Compound & Symmetry & Method & Remark & low-frequency dielectric constant \\
\hline
HfTi2O6 & P-31m & r2SCAN & doubtful: two programs disagree under PBEsol & 71.6 \\
MgIn2Te4 & I4/m & PBEsol & doubtful & 14.4 \\